First-principles data

Measurements on CaMg2 (P63/mmc) find a bulk modulus of 31.4 GPa (Voigt average from measured stiffnesses). CaMg2 (space group P63/mmc) was studied in PBE, where its bulk modulus B_0 equals 30 GPa.
rhombohedral BaTl₂Te₂ (space group R3̄m) was studied in optB88-vdW, where its volume per atom equals 39.4 Å3/atom.
monoclinic RhScY₂Se₆ (space group P2₁/c) was studied in r2SCAN, where its crystallographic density D_x equals 5.83 g/cm^3, its formation energy with respect to competing phases equals 79 meV atom⁻¹ and its atomisation energy per atom equals 4.93 eV atom⁻¹.
Within r2SCAN, orthorhombic Al₄Pt₁₅Np (space group Cmmm) is found to have an E_f of -0.73 eV atom⁻¹.
Within the learned potential PET-OMATPES, at its own relaxed structure and not DFT's, tetragonal Fe₂SiO₄F (space group I4₁/amd) is found to have a volume after relaxation with a machine learning potential of 11.68 Å3/atom, a ML-potential energy of formation for structures optimised with the same potential of -2.221 eV atom⁻¹ and a ΔE_MLIP vs. competing phases (all phases MLIP-relaxed) of 9 meV atom⁻¹.
Within PBEsol+DMFT at 600 K with a fixed double counting, FeAl (space group P4/mmm) (double counting: fixed, kelvin: 600) is found to have a magnetic-ion contribution to the states at the poorer edge of the DMFT gap (0 if there is no gap or a wide band sets it) of 0.0 %.
orthorhombic FeMoB (space group Pnma) (spin-unpolarized) was studied in r2SCAN, where its bulk modulus B_0 equals 329 GPa.
Within PBE, tetragonal Ni₂EuGe₂ (space group I4/mmm) is found to have a calculated bandgap of 0.00 eV.
Within r2SCAN+rVV10, trigonal CoMnSi (space group P3̄m1) is found to have a net magnetic moment μ of 0.67 μB per atom.
Mn3Be (space group Pm-3n) was studied in PBE, where its net magnetic moment μ equals 0.00 μB per atom.
FePd2Te (space group I4/mmm) was studied in r2SCAN, where its volume per atom equals 16.5 Å3/atom.
Within r2SCANh, AcTaO4 (space group Cmc21) is found to have a calculated bandgap of 4.64 eV.